crystal & space group & theory & C44 [GPa] & Hill-averaged Poisson ratio & longitudinal sound velocity v_l (polycrystalline) [km/s] & transverse sound velocity v_t of the polycrystalline aggregate [km/s] & Debye temperature from elastic wave velocities [K] \\
\hline
YMnPb & P63/mmc & MACE-MPA-0 (machine-learned potential) & 38.52 & 0.256 & 3.690 & 2.113 & 244.6 \\
Pb3GeSi6 & #160 & PET-OMat-S (machine-learned potential) & 24.38 & 0.277 & 3.976 & 2.208 & 245.2 \\
WPt4Al3 & #123 & PBEsol & 86.61 & 0.358 & 4.670 & 2.197 & 302.3 \\
RuCuIn & #129 & PET-MAD-S 1.6 (machine-learned potential) & 67.19 & 0.312 & 4.628 & 2.419 & 325.5 \\